DFT results

## reduced-density amorphous InGaZnO₄ (ρ = 5.53 g cm⁻³), O atom (bonded to 3 Ga; 3.02 Å from the defect) at interstitial H (charge -1; as a hydroxyl; nearest metals In at 2.5 Å, In at 2.7 Å, Ga at 2.9 Å, In at 3.0 Å and Ga at 3.0 Å)
DFT (r2SCAN) results
remark: not checked against measurements; a learned potential made the glass; it may ionize in a larger cell; metals trap two of the electrons, and in HSE06 such forms are almost never as stable as charge +1; without the cell's charged background, about 0.2 eV higher per unit of positive charge; with the core hole its sign may differ
initial-state O 1s core-level binding energy shift relative to the O average in the defect-free film: 0.35 eV
initial-state contribution to the O 1s binding energy shift, referenced to the same atom with no defect present: 0.18 eV